Simulation summary

At the PET-MAD-S 1.6+D3(BJ) (machine-learned potential) level, In2ScYN4 (P4mm) shows a volume per atom of 13 Å3/atom.
At the GGA-PBEsol level, ZrTi3Co4Ni4Zn4 (I222) (remark: doubtful: the cell and its end members may not have kept one structure) shows a mixing enthalpy with respect to I-4m2 TiCoNiZn and I-4m2 ZrCoNiZn of 7.106 meV/atom.
According to r²SCAN+D3(BJ)-ATM, the (100) surface of FrLiMgTe2 (I-4m2) (13.9 Å film) has an ionization potential (IP) of 4.7 eV.
At the DFT-LDA level, Sn3PbSeS3 (Cm) shows an electron effective mass of 0.19 m0.
According to GGA-PBEsol, In4Rh3(0001) surface (R-3m) (14.5 Å thick film) has a γ_surf of 1.1 J m⁻².
At the HSE level, a neutral Mg vacancy (next to 2 Bi and 10 Mg) in Mg8Bi (I4/mmm) (72-atom cell, Mg-rich) (remark: doubtful: it includes the strain energy of another functional's geometry) shows a ΔEf of 0.5 eV.
According to r²SCAN, the neutral indium vacancy (V_In) (site 3 of 6) in In3PAs2 (P3m1) (48-atom supercell, referenced to the pure elements) (remark: doubtful) has a ΔEf of 3.7 eV.
According to DFT-LDA, CoRu4Hf5 (P4/mmm) (remark: doubtful: it includes the strain energy of another functional's geometry) has an E_f of -0.7 eV atom⁻¹.
At the DFT-LDA level, Al substituting for Ag in hcp Ag (P63/mmc) (1 in 36) (remark: doubtful) shows a D(E) averaged from about 0.4 eV below to about 0.4 eV above EF of 0.251 states/eV per atom.
According to optB88-vdW, neutral boron at an interstitial site (B_i) in Pd2Nb3 (I4/mmm) (25-atom supercell, Pd-rich conditions) (remark: doubtful: it includes the strain energy of another functional's geometry) has a ΔEf of 0.7 eV.
According to HSE, Fe5O8(110) surface (C2/m) (4.8 Å thick film) has a computed band gap of 1.0 eV.
According to r²SCAN, W6V7(10-11) surface (R-3m) (8.4 Å thick film) has a D(E) averaged from about 0.2 eV below to about 0.2 eV above EF of 1.074 states/eV per atom.
According to HSE, SnCsF2Br(010) surface (Cm) (10.7 Å thick film) has a computed band gap of 4.1 eV.
At the r²SCAN+D3(BJ) level, a 2D sheet of Y2CI2 (R-3m) (thickness of 2 layers) shows a computed Eg^dir of 1.172 eV.
At the r²SCAN level, AlIn2N2As (P3m1) shows a D(E) averaged from about 0.4 eV below to about 0.4 eV above EF of 0.075 states/eV per atom.
According to GGA-PBEsol, niobium-site scandium (Sc_Nb) (5-fold site) in Nb5Ba2O9 (P4/mmm) (sublattice concentration 1/10) has a ΔE_sub of -1.9 eV.